MgCu2TiO4 in C2/m
functional: MACE-MPA-0 (machine-learned potential)
remark: without LO-TO splitting
highest Γ-point phonon frequency: 699 1/cm

ZrMoN2 in P-6m2
functional: PET-OMat-S (machine-learned potential)
remark: without LO-TO splitting
highest Γ-point phonon frequency: 558 1/cm

SrCuFeO3 in Amm2
functional: rigid-ion Morse (force field)
remark: doubtful: it relaxed to a cell whose proportions differ from the given one's by over 8%; without LO-TO splitting
highest Γ-point phonon frequency: 686 1/cm

Ta5NbC3N3 in Amm2
functional: PET-OMAD-S (machine-learned potential)
remark: without LO-TO splitting
highest Γ-point phonon frequency: 771 1/cm

Ta2CSe in P-6m2
functional: SevenNet-0 (machine-learned potential)
remark: without LO-TO splitting
highest Γ-point phonon frequency: 361 1/cm

In2TeSe in R3m
functional: MACE-MPA-0+D3(BJ) (machine-learned potential)
remark: without LO-TO splitting
highest Γ-point phonon frequency: 201 1/cm

IrNiSi2 in Pmm2
functional: MACE-MPA-0 (machine-learned potential)
remark: without LO-TO splitting
highest Γ-point phonon frequency: 341 1/cm

Ni3Sn3Bi in Cm
functional: DFT-PBEsol
remark: without LO-TO splitting
highest Γ-point phonon frequency: 233 1/cm

SnGe2SSe2 in P3m1
functional: DFT-PBEsol
remark: without LO-TO splitting
highest Γ-point phonon frequency: 223 1/cm

Ga5As4Sb in Cm
functional: DFT-PBE
remark: without LO-TO splitting
highest Γ-point phonon frequency: 253 1/cm

Co2NiCu in I4/mmm
functional: SevenNet-l3i5 (machine-learned potential)
remark: without LO-TO splitting
highest Γ-point phonon frequency: 304 1/cm

PtNiCu2 in C2/m
functional: DFT-PBEsol
remark: without LO-TO splitting
highest Γ-point phonon frequency: 263 1/cm

CaMgC4 in Cm
functional: PET-OMAD-S (machine-learned potential)
remark: without LO-TO splitting
highest Γ-point phonon frequency: 1869 1/cm

CoPtSi2 in Pmc2_1
functional: PET-OMat-S (machine-learned potential)
remark: without LO-TO splitting
highest Γ-point phonon frequency: 408 1/cm

RuIrO4 in Cmmm
functional: SevenNet-0 (machine-learned potential)
remark: without LO-TO splitting
highest Γ-point phonon frequency: 634 1/cm

vanadium(V) oxide arsenate in P-1
functional: MACE-MPA-0+D3(BJ) (machine-learned potential)
remark: doubtful: it relaxed to a cell whose proportions differ from the given one's by over 8%; without LO-TO splitting
highest Γ-point phonon frequency: 1080 1/cm

NiAg2Cu2Al5 in Cm
functional: MACE-MPA-0 (machine-learned potential)
remark: without LO-TO splitting
highest Γ-point phonon frequency: 331 1/cm

WMoN2 in Pnnm
functional: DFT-PBE
remark: without LO-TO splitting
highest Γ-point phonon frequency: 599 1/cm

YMn2GeC in Cmcm
functional: DFT-PBEsol
remark: without LO-TO splitting
highest Γ-point phonon frequency: 738 1/cm

Al5P4As in R3m
functional: PET-OMat-S (machine-learned potential)
remark: without LO-TO splitting
highest Γ-point phonon frequency: 462 1/cm

Cu2GaBSe4 in I-4
functional: DFT (LDA)
remark: without LO-TO splitting
highest Γ-point phonon frequency: 552 1/cm

SnSi2CGe2 in Imm2
functional: DFT (LDA)
remark: without LO-TO splitting
highest Γ-point phonon frequency: 793 1/cm

CsNaF2 in R-3m
functional: DFT-PBE
remark: without LO-TO splitting
highest Γ-point phonon frequency: 254 1/cm

Ga3PAsSb in P3m1
functional: PET-OMat-S (machine-learned potential)
remark: without LO-TO splitting
highest Γ-point phonon frequency: 334 1/cm